DFT results

formula & space group & method & remark & mixing energy relative to AlN and AlAs in the Fm3̄m structure [meV per atom] \\
\hline
Al4As3N & Pm-3m & vdW-DF-cx & doubtful: it includes the strain energy of another functional's geometry & 503.1 \\
cubic Al₄AsN₃ & Pm3̄m & PW91 & doubtful: it includes the strain energy of another functional's geometry & 728.1 \\